{"formula": "C2H7N11", "sg": "#2", "xc": "r2SCAN+rVV10", "electron density of states mass [m_e]": 18, "effective density of conduction states at 300 K [per cm³]": 2e+21, "distance to the next conduction band [eV]": 0.15, "hole density of states mass [m_e]": 13, "effective density of valence states at 300 K [per cm³]": 1.2e+21, "distance to the next valence band [eV]": 0.09}
{"formula": "SrZn2(AsO4)2", "sg": "P21/c", "xc": "DFT (r2SCAN)", "electron density of states mass [m_e]": 0.43, "effective density of conduction states at 300 K [per cm³]": 7.2e+18, "distance to the next conduction band [eV]": 1.59, "hole mass [m_e]": 15, "hole density of states mass [m_e]": 15, "effective density of valence states at 300 K [per cm³]": 1.5e+21}
{"formula": "MgTiWO6", "sg": "#163", "xc": "DFT (r2SCAN)", "electron density of states mass [m_e]": 14, "effective density of conduction states at 300 K [per cm³]": 1.2e+21, "distance to the next conduction band [eV]": 0.00, "hole mass [m_e]": 2.0, "hole density of states mass [m_e]": 6.7, "effective density of valence states at 300 K [per cm³]": 4.4e+20}
{"formula": "RaScF5", "sg": "#63", "xc": "DFT (r2SCAN)", "electron density of states mass [m_e]": 10, "effective density of conduction states at 300 K [per cm³]": 8.2e+20, "distance to the next conduction band [eV]": 0.16, "hole mass [m_e]": 2.2, "hole density of states mass [m_e]": 5.1, "effective density of valence states at 300 K [per cm³]": 2.9e+20}